Computed values

| compound | space group | case | theory | remark | result |
|---|---|---|---|---|---|
| added Au atom in a-Zr61Ni39 | - | relaxed from the largest voids, site-averaged | DFT (r2SCAN) | a learned potential made the glass | Bader charge of Au (at the easiest hop's saddle) -1.75 e; Bader volume of Au (at the easiest hop's saddle) 26.4 Å³; magnetic moment of Au (at the easiest hop's saddle) 0.0 μB; distance from Au to its nearest atom (at the easiest hop's saddle) 2.51 Å |
| C16 copper dialuminide | - | vanadium incorporated on the Al sublattice | DFT (PBEsol) | not checked against measurements | change in formation energy at a hydrostatic volume change of +1.5% 40 meV; change in formation energy at -1% strain under uniaxial stress along [100] -9 meV; change in formation energy at +1% strain under uniaxial stress along [100] 2 meV |
| reaction Rh(EtCp)(chd)* → Rh(cyclo[C(CHCH3)CHCHCHCH])(chd)* + H* on Rh(111) precovered with 10.2 H per nm² | - | 1.57 nm² cell, chd: 1,3-cyclohexadiene | harmonic transition-state theory on rev-vdW-DF2 | this method missed its lab check on clean surfaces' barriers; any barrier to entering the layer is left out; may be too fast, as any rise to the separated fragments isn't counted | log10 of the reaction probability per collision from the gas (300 °C, if the layer doesn't block it) 0.0 |
| (101) face of alpha-cristobalite SiO2 carrying 4.9 hydroxyls per square nanometre as single silanols | - | N atom (in C6H18HfMgN3O; bonded to 2 C, Hf and Mg) of the adsorbed product of the step Mg-O-H* + Hf(NMe2)4 → Mg-O-Hf(NMe2)3* + HNMe2 (earlier: MgCp2 binds at O-H and loses Cp as CpH, then H2O replaces the grafted group's Cp with OH, releasing CpH), coverage 0.61 × 10¹⁴ cm⁻² | r²SCAN ΔSCF on r²SCAN+rVV10 geometries | its lab check passed, but had no case like this; the product may have lower forms | core-level N 1s binding energy (from the vacuum level of the adsorbate-free surface, calibrated to one measured line) 403.93 eV |
| glassy AlN | - | one Ar atom, site of lowest insertion energy in one supercell, nearest atom of the unperturbed glass 0.78 Å from its center, tightest contact Ar–Al 2.52 Å, thermal motion neglected | r²SCAN+rVV10 | a learned potential made the glass; bonds of the glass change | Bader charge of Ar -0.14 e; largest displacement of an atom of the glass 2.04 Å; strain energy of the glass 1.53 eV; strain energy that stays once the gas is removed 1.23 eV |
| first transition state for Mo–O bond cleavage in MoO2(OH)-OMoO2OH (MoO3 cluster model) by HBr in water | - | 3 further explicit waters, etchant at 1 mol/L, its parts already together, a path on which the metal first binds the new group; at this point: Mo-Br forms | ωB97M-V/SMD//B3LYP-D4 | - | Mo-O Wiberg bond order (bond to the leaving group) 0.73; intrinsic atomic orbital charge on the central Mo 1.89 e; intrinsic atomic orbital charge on the leaving O -0.79 e; Mo-Br Wiberg bond order (forming bond) 0.15 |
| diamond cubic Si | Fd-3m | Ge on Si's site next to interstitial Li, charge +1, atom: Si with 3 Si at 2.35 to 2.39 Å, 1 Ge at 2.44 Å and 1 Li at 2.76 Å, 2.4 Å from the defect | r²SCAN ΔSCF | such values missed their lab check; one k-point can split like atoms by about 0.3 eV; the frozen core may make Si's shifts 10 to 20% too large | core-level Si 2p binding-energy shift (relative to the perfect crystal) 0.44 eV; initial-state part of the Si 2p shift (relative to the perfect crystal) 0.49 eV; final-state (screening) part of the Si 2p shift (relative to the perfect crystal) -0.05 eV |
| CF3-loss channel in gas-phase electron ionization of SnH2(CF3) yielding 2 electrons and SnH2⁺ as loosely associated fragments | - | - | CCSD(T)//ωB97X-D3(BJ) | not checked against measurements | thermochemical threshold energy at 0 K 9.40 eV |